Calculated properties

orthorhombic CdSnO3
functional: SevenNet-0 (machine-learned potential)
relative energy vs. the R-3 polymorph: 21.25 meV/atom

monoclinic MgRuO3 in C2/c
functional: MACE-MPA-0 (machine-learned potential)
relative energy vs. the R-3 polymorph: 24.37 meV/atom

ferroelectric LiNbO3 in R3c, initial structure: R3c
functional: PBEsol
relative energy vs. the R-3 polymorph: -25.74 meV/atom

C in Fd-3m
functional: LDA
relative energy vs. the R-3 polymorph: -836.3 meV/atom

LiNbO3-type TiFeO3
functional: PBE
remark: doubtful: it includes the strain energy of another functional's geometry
relative energy vs. the R-3 polymorph: 33.60 meV/atom

monoclinic Ba2LaSbO6 in C2/m
functional: MACE-MPA-0+D3(BJ) (machine-learned potential)
relative energy vs. the R-3 polymorph: 0.05 meV/atom